Computed values

crystal	case	theory	remark	mean length of its Si-O bonds to the surface (before the kick) [Å]	mean Si-F bond length within the group (before the kick) [Å]	total Bader charge of the group (before the kick) [e]	Bader charge of the kicked Si (before the kick) [e]	mean Bader charge of the O bonded to it (before the kick) [e]
a-SiO2 with OH (reconstructed) + 5.5 HF nm⁻²	recoil ejection of SiF3 from the surface, kick along the outward normal to the group SiF3 as a whole, which has 2 Si-O bonds to the surface and whose Si lies 1.77 Å below the highest atom, 1.45 nm² cell at 0 K	r2SCAN meta-GGA	a learned potential made the glass	1.65	1.68	0.73	3.27	-1.60